Q: What does a tunnelling model on HSE06 (unrelaxed) give for wide sample 3 of the a-Ti0.50(Si,Ge)0.50/Si0.5Ge0.5 contact stack with one Si atom of the amorphous film (site 11, adjacent to 7 Ti and 3 Si) replaced by Al?
A: The decimal logarithm of the specific contact resistivity in ohm cm² is -8.88.